{"compound": "hexagonal Nb4GaC2 (niobium gallium carbide)", "space_group": "P6_3/mmc, #194", "system": "(10-11) surface", "method": "r2SCAN meta-GGA", "work function [eV]": 3.93}
{"compound": "Sc3Rh4Ga", "space_group": "R-3m", "system": "(11-20) surface", "method": "r2SCAN meta-GGA", "work function [eV]": 4.07}
{"compound": "orthorhombic Mn-Ru compound Mn3Ru(041) surface", "space_group": "Cmcm, #63", "method": "r2SCAN meta-GGA", "work function [eV]": 4.12}
{"compound": "Ba3Cu4Sb4", "space_group": "C2/m", "system": "(80-1) surface", "method": "r2SCAN meta-GGA", "work function [eV]": 3.43}
{"compound": "monoclinic Dy-Ir-Sn compound Dy2Ir2Sn(010) surface", "space_group": "C2/c, #15", "method": "r2SCAN meta-GGA", "work function [eV]": 3.65}
{"compound": "monoclinic Ba4InI3 (barium indium iodide)", "space_group": "P2/c, #13", "system": "(111) surface", "method": "r²SCAN+rVV10", "work function [eV]": 2.28}
{"compound": "C40 vanadium disilicide(11-21) surface", "space_group": "P6_422, #181", "method": "r2SCAN meta-GGA", "work function [eV]": 4.42, "measured": "VSi2 (P6222): work function 3.2 eV (298 K)"}
{"compound": "hexagonal Zr-Pd compound Zr7Pd3(10-10) surface", "space_group": "P6_3mc, #186", "method": "r2SCAN meta-GGA", "work function [eV]": 3.61}
{"compound": "orthorhombic Ta-Nb-V-Ni compound TaNbV2Ni2(010) surface", "space_group": "Amm2, #38", "system": "spin-paired calculation", "method": "r2SCAN meta-GGA", "work function [eV]": 4.23}
{"compound": "tetragonal Gd-Hg compound Gd2Hg(102) surface", "space_group": "I4/mmm, #139", "method": "r2SCAN meta-GGA", "work function [eV]": 3.37}
{"compound": "CaNiAl9", "space_group": "P63/mmc", "system": "(11-20) surface, no spin", "method": "r2SCAN meta-GGA", "work function [eV]": 3.95}
{"compound": "trigonal Cr-Mn-Ga compound Cr2Mn3Ga(01-12) surface", "space_group": "P-3m1, #164", "method": "r2SCAN meta-GGA", "work function [eV]": 4.48}
{"compound": "YCoSi2", "space_group": "Cmcm", "system": "(111) surface, no spin", "method": "r2SCAN meta-GGA", "work function [eV]": 4.24}
{"compound": "trigonal NaCu2S2 (sodium copper sulfide)", "space_group": "P-3m1, #164", "system": "(10-12) surface", "method": "r2SCAN meta-GGA", "work function [eV]": 5.18}
{"compound": "tetragonal Nb5GaSb2 (niobium gallium antimonide)", "space_group": "I4/mcm, #140", "system": "(411) surface", "method": "r2SCAN meta-GGA", "work function [eV]": 4.04}
{"compound": "hexagonal Er-Co-Ga compound Er2CoGa3(10-11) surface", "space_group": "P6_3/mmc, #194", "method": "r2SCAN meta-GGA", "work function [eV]": 3.54}
{"compound": "tetragonal Pd-Ga-Al compound Pd5GaAl2(101) surface", "space_group": "I4/mmm, #139", "method": "r2SCAN meta-GGA", "work function [eV]": 4.62}
{"compound": "rhombohedral HfTi2C2 (hafnium titanium carbide)", "space_group": "R-3m, #166", "system": "(0001) surface", "method": "DFT (PBEsol)", "work function [eV]": 4.47}
{"compound": "ZrCuSi", "space_group": "Pnma", "system": "(100) surface", "method": "r2SCAN meta-GGA", "work function [eV]": 3.79}
{"compound": "Y4GaTe3", "space_group": "Cmmm", "system": "(201) surface", "method": "r2SCAN meta-GGA", "work function [eV]": 3.34}
{"compound": "orthorhombic Y-Pd-Au compound Y2Pd3Au4(001) surface", "space_group": "Cmcm, #63", "method": "r2SCAN meta-GGA", "work function [eV]": 4.60}
{"compound": "tetragonal Zr-Co-Ag compound Zr4CoAg(100) surface", "space_group": "P4/mcc, #124", "system": "spin-paired calculation", "method": "r2SCAN meta-GGA", "work function [eV]": 3.55}
{"compound": "tetragonal Co3Al2Si (cobalt aluminum silicide)", "space_group": "P4/mmm, #123", "system": "(111) surface", "method": "r2SCAN meta-GGA", "work function [eV]": 4.64}
{"compound": "Ta2MoBe2", "space_group": "P4/mbm", "system": "(201) surface", "method": "r2SCAN meta-GGA", "work function [eV]": 4.76}